First-principles data

formula; symmetry; functional; result
K1 Na2 Ni2 O4; P2₁/c; r2SCAN+U; "bulk-to-shear modulus ratio 2.17; longitudinal speed of sound 5.24 km s⁻¹; transverse wave speed cT 2.80 km s⁻¹; mean sound velocity vm 3.13 km s⁻¹; Debye temperature (ΘD) 388 K; minimum lattice thermal conductivity 1.0 W/(m K)"
Rh4 Sc5 Zr1; P4/mmm; r2SCAN; bulk modulus B 120 GPa
ordered InI₀.₂₅Br₀.₂₅Cl₀.₅; P2/m; HSE06; "theoretical minimum vertical gap between the valence and conduction bands 1.33 eV; theoretical Eg^SOC 1.28 eV; theoretical smallest direct gap including spin–orbit coupling (SOC) 1.28 eV"
C1 In1 Mn3; Pm3̄m; r2SCAN; "carbon 2p occupation number per atom 3.7; DOS-weighted average of E − EF over occupied C 2p states -4.56 eV"
Au7 Cd16 Na6; Fm3̄m; r2SCAN; density of states at the Fermi energy 0.35 per eV per atom
Nb6 Pt5 Rh1; Immm; r2SCAN; bulk modulus B 247 GPa
Ga5 La2 Rh1; Cmcm; r2SCAN; "gallium 4s occupation number per atom 1.1; DOS-weighted average of E − EF over occupied Ga 4s states -6.53 eV; gallium 4p occupation number per atom 2.0; DOS-weighted average of E − EF over occupied Ga 4p states -3.17 eV"
Ti5Si3N; P63/mcm; r2SCAN; theoretical bandgap energy 0.00 eV
H4 N1 O2 Sb1; P2₁/c; HSE06; "theoretical minimum vertical gap between the valence and conduction bands 4.27 eV; theoretical Eg^SOC 3.88 eV; theoretical smallest direct gap including spin–orbit coupling (SOC) 4.25 eV"
B1 Mn2 Pt6; Fm3̄m; r2SCAN; "μ_Mn 4.33 Bohr magnetons; μ_Pt 0.16 Bohr magnetons"
Ag1 Au3 La4; Pmm2; r2SCAN; "C44 26.2 GPa; C55 2.9 GPa; C66 26.3 GPa"
Sc8As3PSe4; R-3m; r2SCAN; E_form -1.78 eV/atom